Simulation summary

PBE0-D3(BJ) on r2SCAN+rVV10 geometries run on amorphous ZrO2, reaction Zr-O + H2 → Zr-H + H-O of one molecule with one Zr-O bond, at one 2.02 Å bond picked as typical, with the attacked Zr bonded to 7 O, and the leaving O to 3 Zr at angles of 107° and 145° to the bond (remark: the same calculation in r2SCAN+rVV10 missed its lab check on reaction energies; a learned potential made the glass; other bonds change too; the search is unsure in glasses with a metal; the attacked bond doesn't fully break) finished: reaction energy ΔE referenced to the isolated molecule and the bare glass, negative if favorable = 1.01 eV
r2SCAN on r2SCAN+rVV10 geometries run on (101)-oriented α-cristobalite SiO2 with a single-silanol surface concentration of 4.9 × 10¹⁴ cm⁻², surface O atom (bonded to H and Si, and to Hf of the adsorbate; level with the adsorbate-free surface's top heavy atom) beside the adsorbed product of the step O-Hf(NEt2)3* + NH3 → O-Hf(NH2)(NEt2)2* + HNEt2 (earlier: Hf(NEt2)4 binds at O-H and loses NEt2 as HNEt2), coverage 0.61 per nm² (remark: the product may have lower forms) finished: Bader charge on O in the ground state = -1.50 e, Q_Bader of O (final state, incl. core-hole charge) = -0.93 e
optB88-vdW//rev-vdW-DF2 run on cleavage of hydrogen from surface-bound CH3CH2CHC, with CH3CHCHC and H both staying adsorbed, on CoSi2(111) terminated by silicon (remark: not checked against measurements) finished: ΔE_r (each adsorbed species calculated separately) = 0.12 eV
PBEsol on r2SCAN+rVV10 geometries run on isolated slab with 5 metal-atom layers built from bulk P42/nmc HfO2 in the (101) orientation, indexed on a 3.6 × 3.6 × 5.2 Å cell, with 4 H2O taken up on each face per 45 Å² cell (remark: not checked against measurements) finished: polymorph energy of the bulk from which the slab was cut, measured from the monoclinic (P21/c) bulk = 134.8 meV per cation
DFT-r2SCAN run on Mo (Im-3m), free-standing (110) nanofilm (thickness 1.78 nm), 8 atomic layers, with 7.1 H atoms/nm² adsorbed in an ordered layer on the top face (remark: not checked against measurements) finished: energy of adsorption per hydrogen atom from 1/2 H2, negative when bound, neglecting zero-point vibrations = -0.81 eV
rev-vdW-DF2 run on hcp Ru(0001) / one sheet of graphene / fcc Rh(111) junction, listed from the bottom up, matched at 13:16:13 surface cells, strained by up to 0.8%, each crystal's close-packed rows turned from the last one's by 14° then 14°, taking the sheet's zigzag rows (remark: the same calculation in r2SCAN missed its lab check; an idealized interface; a layer is distorted or partly rebuilt) finished: work of adhesion (between the lower Ru and the graphene) = 1.30 J/m², work of adhesion (between the graphene and the upper Rh) = 1.15 J/m²
r2SCAN+rVV10//rev-vdW-DF2 run on reaction Ti(N(CH3)2)3(Cp)* → Ti(N(CH3)2)2(Cp)* + N(CH3)2* on Al-terminated Al3Ti(110) (remark: the same calculation in rev-vdW-DF2 missed its lab check; may include the slab's own magnetism) finished: reaction barrier measured from the adsorbed reactant = 0.39 eV, saddle-point energy with respect to the gaseous reactant = -0.80 eV
PBE0-D3(BJ)//ωB97X-D3(BJ) run on the gas-phase dissociative ionization e⁻ + Hf(SiH3)(OMe)3 → Hf(OMe)3 + SiH3⁺ + 2 e⁻ (remark: not checked against measurements) finished: thermochemical threshold at 0 K = 11.07 eV
DFT-HSE06 run on InGaZnO4 (P2/m), Al replacing Ga next to the Zn vacancy, Ga and Zn ordered in rows, charge -1, spin 1/2, about C1 symmetry, nucleus: O with 1 Ga at 1.90 Å and 1 Zn at 1.99 Å, with the most spin (remark: this charge is never the stable one) finished: isotropic part of the ¹⁷O hyperfine tensor = -47.9 MHz, anisotropic ¹⁷O hyperfine coupling constant b (A∥ = a + 2b) = -127 MHz, nuclear quadrupole coupling constant of ¹⁷O = -13.7 MHz, nuclear quadrupole coupling asymmetry η = 0.39, atomic spin population (Voronoi partitioning) = 0.850 electrons, atomic s spin population ρ_s (PAW sphere) = 0.012 electrons
HSE06 + Boltzmann transport with a constant mean free path run on L21 Ni2TaGa, r2SCAN structure (remark: not checked against measurements; the lattice has imaginary phonons at 295 K in one or more functionals) finished: transverse orbital magnetoresistance ratio averaged over three axes for field times mean free path of 100 T nm = 0.63 %, transverse orbital magnetoresistance ratio averaged over three axes for field times mean free path of 1000 T nm = 38 %, longitudinal orbital MR ratio [ρ(B) − ρ(0)]/ρ(0) at Bℓ = 100 T nm, three-axis mean = 0.19 %, longitudinal orbital MR ratio [ρ(B) − ρ(0)]/ρ(0) at Bℓ = 1000 T nm, three-axis mean = 3.3 %
r2SCAN + T-matrix and Boltzmann transport run on monoclinic Ga2O3, Al replacing Ga, tetrahedral Ga site, neutral, 1e20 defects/cm³, axes b < c < a (remark: this method missed its lab check) finished: a-axis phonon thermal conductivity at 300 K = 13.8 W/m-K, κ_L along b at 300 K = 22.0 W/m-K, lattice thermal conductivity κ_L along c* at 300 K = 17.8 W/m-K
DFT-r2SCAN run on amorphous In-Zn-O with In:Zn = 1:1, In atom (bonded to 6 O; 2.69 Å from the defect) at interstitial H (charge -1; as a hydroxyl; nearest metals Zn at 2.0 Å, In at 2.4 Å, In at 2.7 Å, In at 2.7 Å and In at 3.0 Å) (remark: such values missed their lab check, which had only other elements; a learned potential made the glass; metals trap two of the electrons, and in HSE06 such forms are almost never as stable as charge +1) finished: ¹¹⁵In quadrupolar coupling constant C_Q = -188 MHz, asymmetry parameter of the nuclear quadrupole interaction = 0.86
HSE06 (partly with r2SCAN force constants) + T-matrix and Boltzmann transport run on alpha-Al2O3, Ir replacing Al, neutral, 1e20 defects/cm³, 300 K, relaxation-time approximation (remark: the same calculation in r2SCAN missed its lab check) finished: ν at 50% cumulative κ_L = 4.7 THz, phonon mean-free-path threshold below which 50% of heat conduction occurs = 26 nm
HSE06+rVV10 on r2SCAN+rVV10 geometries run on one Ni adatom on free-standing graphene with a ring vacancy, i.e. six atoms of one hexagon missing (remark: the same calculation in r2SCAN+rVV10 missed its lab check) finished: adsorption energy at the most stable site, relative to the isolated atom (positive = bound) = 5.53 eV, most favourable site energy, adatom on the perfect sheet taken as zero = -4.96 eV
LAK on r2SCAN geometries run on amorphous In-Ga-Zn oxide (In:Ga:Zn = 1:1:4), O atom (bonded to 1 In and 3 Zn; 2.09 Å from the defect) at interstitial H (charge -1; as H on metal; nearest metals Ga at 1.5 Å, In at 2.3 Å, Zn at 2.5 Å, Zn at 2.5 Å and Zn at 3.1 Å) (remark: such values missed their lab check; a learned potential made the glass; usually not the lowest form at this charge; includes a lasting rearrangement of the glass; the sign means little, as η is near 1) finished: ¹⁷O QCC (C_Q) = 2.33 MHz
DFT (LDA) run on polar orthorhombic (Pca21) HfO2 with Sc on 6.25% of the cation sites and compensating vacancies on 1.56% of the O sites, (001) film at +1% biaxial strain, one quasi-random Hf30Sc2O63 cell, single domain, axis 1 the long one and 3 along the polarization as counted from fluorite (remark: not checked against measurements) finished: C44 = 88 GPa, C55 = 88 GPa, C66 = 123 GPa
HSE06 (partly with r2SCAN force constants) + T-matrix and Boltzmann transport run on diamond cubic Si (Fd-3m), Bi on Si's site, charge +1, no free-carrier scattering (remark: the same calculation in r2SCAN missed its lab check on dopants that give free carriers; from a small supercell, whose images affect the defect strongly) finished: defect concentration n_d that lowers κ_L by 10% at 300 K = 1.3e+18 cm⁻³, defect concentration n_d that lowers κ_L by 50% at 300 K = 4.2e+19 cm⁻³
PBEsol + Boltzmann transport with a constant relaxation time run on Mg3In (R-3m), r2SCAN structure (remark: the same calculation in r2SCAN missed its lab check on Hall coefficients for a constant mean free path) finished: ordinary Hall coefficient R_0 at 295 K in a weak field parallel to a (negative for electron-like carriers) = 0.487 ×10⁻¹⁰ m³/C, ordinary part of the weak-field Hall coefficient at 295 K for H//c (R_H < 0 if electron-like) = -0.553 ×10⁻¹⁰ m³/C, ordinary Hall effect (OHE) coefficient averaged over orientations at 295 K (weak field, negative for electrons) = 0.140 ×10⁻¹⁰ m³/C
RPBE//rev-vdW-DF2 run on dissociation of surface-bound cyclo[CH2CH2CH2CH2CH2CH] into cyclo[CH2CH2CH2CH2CHCH]* and H* on Mo3Si(110) terminated by Si finished: reaction barrier measured from the adsorbed reactant = 1.20 eV
scalar-relativistic MP2 run on Ne–Lu pair (neutral atoms, isolated), lowest electronic state found, head-on collision, by centre-of-mass energy (remark: not checked against measurements) finished: r_min(E = 3000 eV) = 0.3461 angstrom
CCSD(T)//ωB97X-D3(BJ) run on the gas-phase dissociative ionization e⁻ + Ir(CO)(N2) → Ir(CO) + N2⁺ + 2 e⁻ (remark: not checked against measurements) finished: thermochemical threshold at 0 K = 16.58 eV
rev-vdW-DF2//r2SCAN+rVV10 run on CF2 adsorbed on bare Si0.5Ge0.5(100), with buckled dimers (p(2×2)), coverage 0.82 per nm², intact (remark: the same calculation in r2SCAN+rVV10 missed its lab check; one random arrangement of the alloy) finished: E_ads (negative for stable adsorption) = -1.92 eV
ωB97M-V/SMD//B3LYP-D4 run on the aqueous cleavage of the Si-N bond of Si(NH2)2(OH)-N(SiH3)2 (a cluster model of silicon nitride) by water, 3 further explicit waters, in pure water, associative path (remark: this method missed its lab check; probably overstates the barrier, as another protonated group would leave first; ωB97M-V's Si-N barriers are far below those from measured etch rates) finished: Gibbs free energy of activation ΔG‡ at 25 °C for the greatest climb from the reactants or any previously reached minimum (whether or not on the path) = 74.2 kJ mol⁻¹, lg(k/s⁻¹) per bond from Eyring theory in pure H2O at 25 °C = -0.2
DD-RSH-CAM run on β-Si3N4 (P63/m), Br replacing N, on the 2c site with 3 Si neighbours at a mean 1.73 Å finished: double donor level (2+/+) above E_v = 3.17 eV, double donor level (2+/+) below E_c = 3.71 eV, donor level (+/0) above E_v = 3.78 eV, donor level (+/0) below E_c = 3.10 eV